First-principles data

HfVS2TeSe, sheet; SevenNet-l3i5 (machine-learned potential); mixing enthalpy ΔH_mix with respect to HfVS2Te2 and HfVS2Se2 in the same 2D structure: 0.058 meV atom⁻¹